DFT results

- ordered ReSi<sub>0.5</sub>Ge<sub>0.5</sub>(100) slab (P2<sub>1</sub>, no. 4), 4.8 Å thick layer: PBE (remark: doubtful: it includes the strain energy of another functional's geometry) surface energy 1.48 J/m^2
- ordered Ge<sub>0.25</sub>Si<sub>0.75</sub>O<sub>2</sub> (C2, no. 5), neutral F interstitial, 24-atom supercell, referenced to the pure elements: PBEsol+D3(BJ) (remark: doubtful: it includes the strain energy of another functional's geometry) E<sub>f</sub> 0.46 eV
- MoP (P-6m2), (11-20) surface, 4.9 Å film: optB86b-vdW (remark: doubtful) D(E) averaged from about 0.2 eV below to about 0.2 eV above E<sub>F</sub> 0.390 states/eV per atom
- IGZO (InGaZnO<sub>4</sub>) (R3m, no. 160), (11-20) surface plane, 5.0 Å thick layer: LDA (remark: doubtful: the cells may differ in a second way, such as a distortion that only some of them made, so their differences needn't come from the stated change) EA 4.90 eV